According to HSE06, neutral antisite hafnium on the titanium sublattice in TiHfN₂ (P6₃/mmc, hexagonal) (32-atom supercell, elemental reference states) (remark: doubtful: it includes the strain energy of another functional's geometry) has an E_f of -0.1 eV.
At the PBEsol level, GaCd₂LiSe₄ (I4̄2m, tetragonal) shows an average volume per atom of 26 A^3/atom.
At the r2SCAN level, Fe substituting for Cr in CrMnPd6 (P4/mmm) (1 in 4) shows a DOS within ~0.4 eV of EF of 0.993 states/eV per atom, a spin polarization P close to the Fermi level of 10.42 %, a net spin magnetisation per cell of 34.9 μ_B and a max. atomic spin moment ms of 4.296 μ_B.
According to PBEsol+D3(BJ), the (010) surface of ZnTe (Pmmn) (6.6 Å film) has a calculated band gap of 1.6 eV. When bulk ZnTe (F-43m) is measured, the band gap is 2.3 eV (300 K).
According to PBEsol, silver substituting for palladium in SnPdAu₂ (I4̄m2, tetragonal) (substitution level 1/8) has a substitutional energy of 0.5 eV.
According to HSE12s, manganese substituting for thallium (9-fold site) in FeTl₃Cl₅ (Fmmm, orthorhombic) (substitution level 1/12) (remark: doubtful) has a calculated largest Eg near the Fermi energy of 3.050 eV.
According to MS1, Ba4Ca5Se3Te6 (C2) (remark: doubtful: it includes the strain energy of another functional's geometry) has an enthalpy of formation of -1.9 eV per atom.
According to r2SCAN, the Tl₄HgS₂(100) surface (P1̄, triclinic) (11.6 Å thick) has a γ_surf of 0.2 J m⁻².
According to HSE06, Hf substituting for Sc (next to 4 Cu, 7 Ga and 4 Sc) in Sc3Cu2Ga3 (Cmcm) (1 in 18) has a substitutional energy of 0.4 eV.
At the r²SCAN+D3(BJ) level, neutral antisite titanium on the phosphorus sublattice in TiScP (P4/nmm, tetragonal) (48-atom supercell, elemental reference states) shows an E_f of 6.1 eV.
According to r²SCAN+rVV10, the (010) surface of NiPS (Pca21) (11.0 Å film) has a DOS within ~0.2 eV of EF of 0.505 states/eV per atom.
According to HSE06, indium substituting for zinc (site 2 of 2) in BiZn₂ScO₆ (R3, rhombohedral) (substitution level 1/8) (remark: doubtful: it includes the strain energy of another functional's geometry) has a substitutional energy of 0.4 eV.
According to SOGGA11, a neutral interstitial lithium atom in SnGe₃S₂Se₂ (Cm, monoclinic) (32-atom supercell, elemental reference states) (remark: doubtful: it includes the strain energy of another functional's geometry) has an E_f of -1.2 eV.
At the PET-OMat-S (machine-learned potential) level, In₃MgZn₂Nb₆ (I4mm, tetragonal) shows an enthalpy of formation of 0.0 eV per atom.
At the r2SCAN level, a neutral missing magnesium atom in Rh₅VMg₂B₂ (P4/mbm, tetragonal) (supercell of 40 atoms) shows a mean outward NN displacement Δr around the defect of -0.006 angstrom and a maximum atomic displacement in the host lattice of 0.061 angstrom.
At the PBEsol level, germanium substituting for silicon (site 3 of 3) in MoTi₃Si₄ (Cmc2₁, orthorhombic) (6.25% Ge-doped) shows a DOS within ~0.4 eV of EF of 0.585 states/eV per atom.
According to HSE06, Sn substituting for Ga (site 4 of 4) in ScGa4Al3N8 (Cm) (1 in 8) has a calculated largest Eg near the Fermi energy of 3.345 eV and a calculated energy of the lowest unoccupied state relative to the highest occupied state of 0.000 eV.
At the HSE06 level, a neutral interstitial hydrogen atom in Ga₂ScLa (Fm3̄m, cubic) (32-atom supercell, elemental reference states) (remark: doubtful: it includes the strain energy of another functional's geometry) shows an E_f of 0.2 eV.
At the r2SCAN level, Zn₇Pt (Fm3̄m, cubic) shows a DOS within ~0.4 eV of EF of 0.225 states/eV per atom.
According to PBEsol, V5Pd7 (C2/m) has a length of lattice vector a of 8.586 angstrom, a cell parameter along the b axis of 3.784 angstrom and a c-axis lattice parameter of 10.75 angstrom.
According to r2SCAN, the (110) surface of RaF2 (Fm-3m) (11.2 Å film) has an E_vac − E_VBM of 6.5 eV.
At the LDA level, BiIn₃SSeTe₄ (Cm, monoclinic) shows an enthalpy of formation of -0.3 eV per atom.
According to r2SCAN, the CoLaSr(001) surface (Cmcm, orthorhombic) (7.9 Å thick) has a DOS within ~0.2 eV of EF of 1.128 states/eV per atom.
According to EAM (force field), Al₅NiFe₄ (P4/mmm, tetragonal) (remark: without LO-TO splitting) has a highest-frequency Γ mode without LO–TO splitting of 281 cm^-1.
According to SevenNet-0 (machine-learned potential), Cu₂Au₂Ni₃CoN₂ (Fmmm, orthorhombic) has a polycrystalline shear modulus in the Voigt-Reuss-Hill approximation of 37.18 GPa, an aggregate Young's modulus Y (VRH) of 103.0 GPa, a maximum zone-centre phonon frequency ω_max of the modelled cell of 494.9 cm^-1, an enthalpy of mixing ΔH_mix from the P4/mmm end members Ni₂AuCuN and Co₂AuCuN of -7.283 meV atom⁻¹, a νH of 0.386 and a polycrystalline longitudinal elastic wave velocity vl of 4.234 km s⁻¹.
According to r2SCAN, Si substituting for As in NiAs-type AlAs (P63/mmc) (1 in 36) has a length of lattice vector a of 3.760 angstrom, a c-axis lattice parameter of 5.907 angstrom, an average distance from the dopant site to its 6 nearest neighbors of 2.592 angstrom and a volume change per atom of 0.025 %.
At the LDA level, a neutral missing gallium atom (site 2 of 2) in Al₄Ga₃InAs₈ (C2, monoclinic) (32-atom supercell, elemental reference states) (remark: doubtful: it includes the strain energy of another functional's geometry) shows an E_f of 3.4 eV.
According to r²SCAN+D3(BJ), YSr₂S₃ (P3̄m1, trigonal) has an average volume per atom of 25 A^3/atom.
According to r2SCAN, the TlSrO₂Br(010) surface (P2₁/m, monoclinic) (8.7 Å thick) has an E_vac − E_VBM of 5.8 eV.
According to SevenNet-0+D3(BJ) (machine-learned potential), Sn4PtS10 (C2/m) has a lowest zone-centre optic mode frequency (negative when imaginary) of 30.34 cm^-1.
At the PBEsol level, germanium substituting for phosphorus (site 2 of 2) in Al₅GaP₃Sb₃ (Pmm2, orthorhombic) (substitution level 1/6) shows a calculated energy of the lowest unoccupied state relative to the highest occupied state of 0.000 eV.
At the r2SCAN level, neutral antisite copper on the iron sublattice in Al₂CuPt₂FeTi₂ (P4̄m2, tetragonal) (supercell of 32 atoms) shows a DOS within ~0.4 eV of EF of 0.462 states/eV per atom, a spin polarization P close to the Fermi level of 8.14 %, a net spin magnetisation per cell of 5.282 μ_B and a max. atomic spin moment ms of 2.136 μ_B.